First-principles data

Compound	Symmetry	Case	Functional	Result
orthorhombic USrO3	Pnma, orthorhombic	-	r²SCAN	net moment 0.4 μB/atom
tetragonal SnIn2CdAs4	I-42m, tetragonal	-	r2SCAN+rVV10	volume 28 Å³/atom
monoclinic Hg7CuAg16Si8O32	P2, monoclinic	-	r²SCAN	density 7.26 g/cm³; energy above competing phases 70 meV/atom; cohesive energy 4.08 eV/atom
hexagonal lanthanum disilicide (LaSi2)	P6/mmm, hexagonal	(21-31) surface	r²SCAN	surface energy 0.8 J/m2
orthorhombic ZnLa3O	Imma, orthorhombic	-	r²SCAN	shear modulus 24 GPa; Young's modulus 65 GPa
LiTlZn14Ti16O48	R3	-	HSEsol	net moment 0.0 μB/atom
monoclinic Sr2GeTe2S2	P21/m, monoclinic	-	r2SCAN+rVV10	bulk modulus 36 GPa
orthorhombic In2HgCu2S5	C2221, orthorhombic	-	r2SCAN+rVV10	volume 22 Å³/atom
orthorhombic Al5Ru6Mn	Cmmm, orthorhombic	-	r²SCAN	energy of formation -0.6 eV/atom
rock-salt indium nitride	-	-	HSE	complexity factor of the holes in HSE06 70.0; hole mass in HSE06, in the lightest direction 0.53 mₑ; hole mass in HSE06, in the heaviest direction 0.53 mₑ; least vertical distance from the holes' band to the next, near its edge, in HSE06 0.01 eV; assured complexity factor of the holes in HSE06 30.1; assured density-of-states mass of the holes in HSE06 5.07 mₑ
triclinic PdMn8Sr8Na7H48	P1, triclinic	-	r²SCAN	density 2.97 g/cm³; energy above competing phases 24 meV/atom; cohesive energy 2.61 eV/atom
orthorhombic AlZr4N2	Cmcm, orthorhombic	-	r2SCAN+rVV10	volume 16 Å³/atom